Relaxed structures from a DFT study of these cases, among others:
- the reaction 1/2 N2(g) → N(surface) on initially bare Ru(10-10), after adsorbing 1.1 N per nm²
- the reaction N(g) → N(surface) on initially bare Ru(10-10), after adsorbing 1.1 N per nm²
- the reaction NH3(g) → N(surface) + 3/2 H2(g) on initially bare Ru(10-10), after adsorbing 1.1 N per nm²
- the removal of one surface atom as Ru(g) on initially bare Ru(10-10), after adsorbing 1.1 N per nm²
- the removal of one surface atom as Ru(g) on bare Ru(10-10)
- the reaction 1/2 N2(g) → N(surface) on initially bare Ru(10-10), after adsorbing 2.2 N per nm²
- the reaction N(g) → N(surface) on initially bare Ru(10-10), after adsorbing 2.2 N per nm²
- the reaction NH3(g) → N(surface) + 3/2 H2(g) on initially bare Ru(10-10), after adsorbing 2.2 N per nm²

They can include metastable forms and reference structures, such as a clean host or a free molecule. Learned potentials proposed many of the starting structures, and made any amorphous part.

The surface at one coverage (NRu64), relaxed in r2SCAN+rVV10 with the first 16 atoms held:
65
Lattice="10.788 0 0 0 8.5036 0 0 0 27" pbc="T T F"
Ru 0 1.063 2
Ru 2.697 1.063 2
Ru 5.394 1.063 2
Ru 8.091 1.063 2
Ru 0 5.315 2
Ru 2.697 5.315 2
Ru 5.394 5.315 2
Ru 8.091 5.315 2
Ru 1.349 3.189 2.779
Ru 4.045 3.189 2.779
Ru 6.742 3.189 2.779
Ru 9.44 3.189 2.779
Ru 1.349 7.441 2.779
Ru 4.045 7.441 2.779
Ru 6.742 7.441 2.779
Ru 9.44 7.441 2.779
Ru 1.347 1.064 4.271
Ru 4.045 1.063 4.271
Ru 6.744 1.064 4.271
Ru 9.439 1.063 4.275
Ru 1.352 5.313 4.269
Ru 4.045 5.317 4.275
Ru 6.739 5.313 4.269
Ru 9.439 5.316 4.271
Ru 2.7 3.19 5.041
Ru 5.391 3.19 5.041
Ru 2.696 7.439 5.046
Ru 5.395 7.439 5.046
Ru 8.095 3.192 5.058
Ru 10.783 3.192 5.058
Ru 8.092 7.439 5.05
Ru 10.787 7.439 5.05
Ru 0.001 1.069 6.65
Ru 2.701 1.061 6.648
Ru 5.39 1.061 6.648
Ru 8.09 1.069 6.65
Ru 2.694 5.316 6.649
Ru 5.397 5.316 6.649
Ru 8.099 5.306 6.672
Ru 10.78 5.306 6.672
Ru 1.354 3.184 7.416
Ru 4.045 3.189 7.413
Ru 6.737 3.184 7.416
Ru 9.439 3.18 7.399
Ru 1.345 7.443 7.409
Ru 4.045 7.442 7.417
Ru 6.745 7.443 7.409
Ru 9.439 7.441 7.418
Ru 9.44 1.045 8.948
Ru 1.381 5.335 8.946
Ru 6.71 5.335 8.946
Ru 1.369 1.059 8.961
Ru 4.045 1.067 8.959
Ru 6.722 1.059 8.961
Ru 4.046 5.309 8.96
Ru 9.44 5.314 9.007
Ru 2.686 3.189 9.64
Ru 5.405 3.189 9.64
Ru 2.708 7.433 9.638
Ru 5.383 7.433 9.638
Ru 0.013 7.465 9.64
Ru 8.079 7.465 9.64
Ru 0.086 3.172 9.7
Ru 8.005 3.172 9.7
N 9.44 4.09 10.55

The surface at one coverage (N2Ru64, net moment 0.4 μB), relaxed in r2SCAN+rVV10 with the first 16 atoms held:
66
Lattice="10.788 0 0 0 8.5036 0 0 0 27" pbc="T T F"
Ru 0 1.063 2
Ru 2.697 1.063 2
Ru 5.394 1.063 2
Ru 8.091 1.063 2
Ru 0 5.315 2
Ru 2.697 5.315 2
Ru 5.394 5.315 2
Ru 8.091 5.315 2
Ru 1.349 3.189 2.779
Ru 4.045 3.189 2.779
Ru 6.742 3.189 2.779
Ru 9.44 3.189 2.779
Ru 1.349 7.441 2.779
Ru 4.045 7.441 2.779
Ru 6.742 7.441 2.779
Ru 9.44 7.441 2.779
Ru 1.345 1.059 4.271
Ru 4.042 1.066 4.27
Ru 6.745 1.06 4.27
Ru 9.443 1.067 4.27
Ru 1.348 5.315 4.272
Ru 4.048 5.314 4.276
Ru 6.74 5.316 4.276
Ru 9.439 5.314 4.272
Ru 0.003 3.186 5.043
Ru 2.695 3.188 5.045
Ru 8.092 7.441 5.045
Ru 10.785 7.443 5.043
Ru 5.396 3.183 5.063
Ru 8.087 3.185 5.055
Ru 2.701 7.444 5.055
Ru 5.391 7.447 5.063
Ru 0 1.063 6.648
Ru 0 5.315 6.646
Ru 2.694 5.32 6.647
Ru 8.094 5.31 6.647
Ru 2.701 1.052 6.661
Ru 5.394 1.063 6.694
Ru 8.086 1.074 6.661
Ru 5.394 5.315 6.651
Ru 1.354 3.193 7.405
Ru 4.04 3.191 7.419
Ru 6.742 3.197 7.384
Ru 9.44 3.194 7.418
Ru 1.347 7.436 7.418
Ru 4.046 7.432 7.384
Ru 6.748 7.439 7.419
Ru 9.434 7.437 7.405
Ru 9.469 1.034 8.947
Ru 1.319 1.091 8.947
Ru 4.008 1.049 8.987
Ru 6.78 1.077 8.987
Ru 1.332 5.308 8.962
Ru 4.023 5.313 8.952
Ru 6.765 5.317 8.952
Ru 9.456 5.321 8.962
Ru 2.702 3.217 9.641
Ru 10.77 3.181 9.64
Ru 0.018 7.449 9.64
Ru 8.086 7.413 9.641
Ru 5.325 3.222 9.69
Ru 8.193 3.194 9.713
Ru 2.594 7.435 9.713
Ru 5.464 7.408 9.69
N 6.732 2.281 10.545
N 4.056 8.348 10.545

The surface at one coverage (N4Ru64), relaxed in r2SCAN+rVV10 with the first 16 atoms held:
68
Lattice="10.788 0 0 0 8.5036 0 0 0 27" pbc="T T F"
Ru 0 1.063 2
Ru 2.697 1.063 2
Ru 5.394 1.063 2
Ru 8.091 1.063 2
Ru 0 5.315 2
Ru 2.697 5.315 2
Ru 5.394 5.315 2
Ru 8.091 5.315 2
Ru 1.349 3.189 2.779
Ru 4.045 3.189 2.779
Ru 6.742 3.189 2.779
Ru 9.44 3.189 2.779
Ru 1.349 7.441 2.779
Ru 4.045 7.441 2.779
Ru 6.742 7.441 2.779
Ru 9.44 7.441 2.779
Ru 1.353 1.068 4.268
Ru 4.045 1.058 4.268
Ru 6.737 1.068 4.268
Ru 9.439 1.059 4.266
Ru 1.343 5.311 4.272
Ru 4.045 5.317 4.269
Ru 6.748 5.311 4.272
Ru 9.439 5.32 4.278
Ru 2.703 3.188 5.056
Ru 5.387 3.188 5.056
Ru 8.095 3.183 5.056
Ru 10.783 3.183 5.056
Ru 0.005 7.444 5.056
Ru 2.692 7.441 5.054
Ru 5.399 7.441 5.054
Ru 8.085 7.444 5.056
Ru 0.002 5.314 6.648
Ru 8.089 5.314 6.648
Ru 0 1.063 6.677
Ru 2.695 1.057 6.663
Ru 5.396 1.058 6.663
Ru 8.09 1.063 6.677
Ru 2.702 5.307 6.664
Ru 5.389 5.307 6.664
Ru 1.346 3.189 7.414
Ru 4.045 3.191 7.374
Ru 6.745 3.189 7.414
Ru 9.439 3.198 7.365
Ru 1.351 7.436 7.374
Ru 4.045 7.44 7.405
Ru 6.74 7.435 7.374
Ru 9.439 7.446 7.431
Ru 4.045 1.097 8.922
Ru 1.335 5.327 8.94
Ru 6.757 5.327 8.94
Ru 1.369 1.039 8.989
Ru 6.722 1.039 8.989
Ru 9.439 1.09 8.954
Ru 4.045 5.308 9
Ru 9.44 5.278 8.954
Ru 0.081 3.2 9.708
Ru 2.623 3.179 9.706
Ru 5.468 3.179 9.705
Ru 8.01 3.2 9.708
Ru 2.763 7.437 9.705
Ru 5.328 7.437 9.705
Ru 8.155 7.384 9.69
Ru 10.724 7.384 9.69
N 9.44 2.245 10.542
N 4.045 4.123 10.557
N 1.329 8.371 10.556
N 6.762 8.371 10.556

The surface at one coverage (N6Ru64, net moment 0.7 μB), relaxed in r2SCAN+rVV10 with the first 16 atoms held:
70
Lattice="10.788 0 0 0 8.5036 0 0 0 27" pbc="T T F"
Ru 0 1.063 2
Ru 2.697 1.063 2
Ru 5.394 1.063 2
Ru 8.091 1.063 2
Ru 0 5.315 2
Ru 2.697 5.315 2
Ru 5.394 5.315 2
Ru 8.091 5.315 2
Ru 1.349 3.189 2.779
Ru 4.045 3.189 2.779
Ru 6.742 3.189 2.779
Ru 9.44 3.189 2.779
Ru 1.349 7.441 2.779
Ru 4.045 7.441 2.779
Ru 6.742 7.441 2.779
Ru 9.44 7.441 2.779
Ru 1.344 1.057 4.277
Ru 4.045 1.067 4.268
Ru 6.741 1.058 4.267
Ru 9.439 1.067 4.266
Ru 1.35 5.318 4.269
Ru 4.054 5.311 4.28
Ru 6.731 5.321 4.28
Ru 9.438 5.313 4.266
Ru 0.007 3.19 5.064
Ru 2.695 3.185 5.055
Ru 5.4 3.184 5.062
Ru 8.08 3.182 5.05
Ru 2.7 7.444 5.063
Ru 5.389 7.445 5.062
Ru 8.09 7.446 5.059
Ru 10.786 7.442 5.07
Ru 2.669 5.306 6.613
Ru 5.394 5.317 6.623
Ru 8.117 5.319 6.601
Ru 0.005 1.055 6.661
Ru 2.707 1.054 6.664
Ru 5.395 1.062 6.681
Ru 8.079 1.064 6.67
Ru 10.787 5.318 6.698
Ru 1.353 3.183 7.36
Ru 4.04 3.211 7.436
Ru 6.753 3.21 7.36
Ru 9.44 3.189 7.389
Ru 1.347 7.426 7.415
Ru 4.031 7.417 7.385
Ru 6.746 7.425 7.432
Ru 9.441 7.444 7.383
Ru 1.342 1.12 8.945
Ru 9.432 1.067 8.929
Ru 4.065 1.065 8.973
Ru 6.731 1.086 8.977
Ru 6.737 5.244 8.969
Ru 1.394 5.302 8.966
Ru 4.063 5.347 8.993
Ru 9.373 5.282 8.962
Ru 8.213 3.113 9.734
Ru 2.76 3.21 9.746
Ru 10.715 3.19 9.701
Ru 5.451 7.386 9.747
Ru 8.048 7.45 9.695
Ru 5.329 3.233 9.765
Ru 0.039 7.463 9.792
Ru 2.612 7.501 9.762
N 5.421 5.326 10.398
N 9.41 6.432 10.536
N 1.266 0.143 10.62
N 6.747 2.224 10.574
N 1.328 4.151 10.566
N 4.131 8.463 10.56

The surface at one coverage (N8Ru64), relaxed in r2SCAN+rVV10 with the first 16 atoms held:
72
Lattice="10.788 0 0 0 8.5036 0 0 0 27" pbc="T T F"
Ru 0 1.063 2
Ru 2.697 1.063 2
Ru 5.394 1.063 2
Ru 8.091 1.063 2
Ru 0 5.315 2
Ru 2.697 5.315 2
Ru 5.394 5.315 2
Ru 8.091 5.315 2
Ru 1.349 3.189 2.779
Ru 4.045 3.189 2.779
Ru 6.742 3.189 2.779
Ru 9.44 3.189 2.779
Ru 1.349 7.441 2.779
Ru 4.045 7.441 2.779
Ru 6.742 7.441 2.779
Ru 9.44 7.441 2.779
Ru 1.349 1.062 4.256
Ru 4.045 1.064 4.256
Ru 6.742 1.062 4.256
Ru 9.44 1.064 4.256
Ru 1.349 5.309 4.259
Ru 4.045 5.321 4.259
Ru 6.742 5.309 4.259
Ru 9.44 5.321 4.259
Ru 0 3.188 5.066
Ru 2.697 3.188 5.066
Ru 5.394 3.188 5.066
Ru 8.091 3.188 5.066
Ru 0 7.441 5.066
Ru 2.697 7.441 5.066
Ru 5.394 7.441 5.066
Ru 8.091 7.441 5.066
Ru 0 1.063 6.661
Ru 2.697 1.063 6.661
Ru 5.394 1.063 6.661
Ru 8.091 1.063 6.661
Ru 0 5.315 6.663
Ru 2.697 5.315 6.663
Ru 5.394 5.315 6.663
Ru 8.091 5.315 6.663
Ru 1.348 3.175 7.418
Ru 4.045 3.207 7.392
Ru 6.742 3.175 7.419
Ru 9.44 3.207 7.392
Ru 1.349 7.422 7.393
Ru 6.742 7.422 7.393
Ru 4.045 7.455 7.419
Ru 9.44 7.455 7.419
Ru 1.348 1.072 8.89
Ru 4.045 1.054 8.89
Ru 6.742 1.072 8.89
Ru 9.44 1.054 8.89
Ru 1.348 5.33 8.914
Ru 4.045 5.299 8.914
Ru 6.742 5.33 8.914
Ru 9.44 5.299 8.914
Ru 0.073 3.174 9.803
Ru 2.624 3.174 9.803
Ru 5.467 3.174 9.803
Ru 8.019 3.174 9.803
Ru 2.769 7.455 9.803
Ru 5.322 7.455 9.803
Ru 8.163 7.455 9.803
Ru 10.716 7.455 9.803
N 4.045 2.147 10.525
N 9.44 2.147 10.525
N 1.348 8.484 10.525
N 6.742 8.483 10.525
N 1.349 4.378 10.589
N 6.743 4.378 10.589
N 4.045 6.252 10.588
N 9.439 6.252 10.588

The surface at one coverage (N12Ru64, net moment 0.2 μB), relaxed in r2SCAN+rVV10 with the first 16 atoms held:
76
Lattice="10.788 0 0 0 8.5036 0 0 0 27" pbc="T T F"
Ru 0 1.063 2
Ru 2.697 1.063 2
Ru 5.394 1.063 2
Ru 8.091 1.063 2
Ru 0 5.315 2
Ru 2.697 5.315 2
Ru 5.394 5.315 2
Ru 8.091 5.315 2
Ru 1.349 3.189 2.779
Ru 4.045 3.189 2.779
Ru 6.742 3.189 2.779
Ru 9.44 3.189 2.779
Ru 1.349 7.441 2.779
Ru 4.045 7.441 2.779
Ru 6.742 7.441 2.779
Ru 9.44 7.441 2.779
Ru 1.351 1.063 4.258
Ru 4.045 1.063 4.265
Ru 6.745 1.063 4.258
Ru 9.44 1.063 4.265
Ru 1.37 5.315 4.293
Ru 4.043 5.315 4.306
Ru 6.764 5.315 4.293
Ru 9.437 5.315 4.306
Ru 0.001 3.175 5.071
Ru 2.712 3.173 5.07
Ru 5.395 3.175 5.071
Ru 8.106 3.173 5.07
Ru 0.001 7.455 5.071
Ru 2.712 7.456 5.071
Ru 5.395 7.455 5.071
Ru 8.106 7.456 5.071
Ru 5.392 1.063 6.639
Ru 10.786 1.063 6.639
Ru 2.672 5.314 6.569
Ru 5.373 5.315 6.564
Ru 8.066 5.315 6.569
Ru 10.768 5.315 6.564
Ru 2.687 1.063 6.651
Ru 8.081 1.063 6.651
Ru 1.31 3.212 7.414
Ru 4.027 3.204 7.377
Ru 6.704 3.212 7.414
Ru 9.421 3.204 7.377
Ru 1.309 7.418 7.414
Ru 4.027 7.426 7.377
Ru 6.703 7.417 7.413
Ru 9.421 7.426 7.377
Ru 1.316 1.063 8.925
Ru 3.92 1.063 8.935
Ru 6.71 1.063 8.925
Ru 9.314 1.063 8.934
N 0.808 3.962 9.164
N 6.202 3.962 9.164
Ru 4.809 5.313 9.155
Ru 10.203 5.313 9.155
N 0.809 6.665 9.162
N 6.203 6.665 9.162
Ru 2.663 3.512 9.755
Ru 8.057 3.512 9.755
Ru 2.663 7.116 9.754
Ru 8.057 7.116 9.754
N 3.043 5.314 9.982
N 8.437 5.314 9.982
Ru 5.296 2.742 10.36
Ru 10.69 2.742 10.36
Ru 5.295 7.885 10.357
Ru 10.689 7.885 10.356
N 0.671 1.061 10.901
N 6.065 1.061 10.901
Ru 2.602 1.061 11.206
Ru 7.996 1.062 11.206
N 3.624 2.619 11.288
N 9.019 2.619 11.289
N 3.625 8.008 11.287
N 9.019 8.008 11.288

The surface at one coverage (N16Ru64, net moment 0.1 μB), relaxed in r2SCAN+rVV10 with the first 16 atoms held:
80
Lattice="10.788 0 0 0 8.5036 0 0 0 27" pbc="T T F"
Ru 0 1.063 2
Ru 2.697 1.063 2
Ru 5.394 1.063 2
Ru 8.091 1.063 2
Ru 0 5.315 2
Ru 2.697 5.315 2
Ru 5.394 5.315 2
Ru 8.091 5.315 2
Ru 1.349 3.189 2.779
Ru 4.045 3.189 2.779
Ru 6.742 3.189 2.779
Ru 9.44 3.189 2.779
Ru 1.349 7.441 2.779
Ru 4.045 7.441 2.779
Ru 6.742 7.441 2.779
Ru 9.44 7.441 2.779
Ru 1.347 1.063 4.259
Ru 4.049 1.068 4.258
Ru 6.741 1.063 4.259
Ru 9.443 1.068 4.259
Ru 1.338 5.304 4.29
Ru 4.05 5.307 4.297
Ru 6.732 5.304 4.29
Ru 9.444 5.307 4.297
Ru 0.005 7.436 5.041
Ru 5.398 7.436 5.041
Ru 2.696 7.471 5.037
Ru 8.089 7.471 5.037
Ru 2.708 3.176 5.092
Ru 5.393 3.167 5.068
Ru 8.102 3.176 5.093
Ru 10.787 3.167 5.068
Ru 5.357 1.125 6.627
Ru 10.751 1.126 6.628
Ru 2.668 5.287 6.585
Ru 5.383 5.275 6.555
Ru 8.062 5.286 6.585
Ru 10.778 5.275 6.555
Ru 2.728 1.135 6.682
Ru 8.122 1.135 6.682
Ru 4.036 7.392 7.342
Ru 6.746 7.449 7.32
Ru 9.43 7.392 7.342
Ru 1.352 7.45 7.321
Ru 1.326 3.178 7.425
Ru 6.72 3.177 7.425
Ru 4 3.281 7.622
Ru 9.394 3.281 7.623
N 2.634 6.314 8.296
N 8.028 6.314 8.297
Ru 4.084 0.912 8.912
Ru 9.479 0.911 8.912
Ru 1.334 0.956 8.947
Ru 6.727 0.954 8.947
N 0.005 7.888 8.9
N 5.397 7.888 8.899
N 3.806 4.169 9.408
N 9.202 4.172 9.411
Ru 0.287 3.694 9.729
Ru 5.679 3.692 9.728
Ru 2.52 5.567 10.016
Ru 7.913 5.567 10.015
Ru 2.868 2.715 10.314
Ru 8.26 2.714 10.308
N 0.635 5.422 10.31
N 6.028 5.42 10.313
Ru 0.102 7.184 10.69
Ru 5.497 7.183 10.689
N 3.612 6.781 10.977
N 9.006 6.782 10.977
Ru 2.768 8.469 11.091
Ru 8.161 8.469 11.092
N 1.17 2.784 11.213
N 6.565 2.78 11.21
Ru 5.391 1.341 11.312
Ru 10.784 1.343 11.31
N 3.617 1.57 11.772
N 9.011 1.571 11.768
N 1.022 8.321 11.931
N 6.414 8.317 11.932
